First-principles data

- TaV (space group Cmmm), (100) surface, 8.0 Å thick layer: DFT-PBEsol WF 3.79 eV
- BiSbSeTe2 (space group C2/m), sheet, 1 layer: MACE-MPA-0+D3(BJ) (machine-learned potential) cleaving energy 0.43 J/m2
- Na2TaNbO6 (space group R-3), (11-20) surface, 5.5 Å film: DFT-PBEsol mean nearest-neighbor separation 1.947 Å, film thickness (nucleus to nucleus) 4.666 Å, minimum nearest-neighbour distance 1.786 Å
- CaMnBi₂ (space group P4/nmm), (100) surface, 6.8 Å thick layer: PET-OMat-S (machine-learned potential) (remark: not the ground state) surface formation energy 0.52 J/m2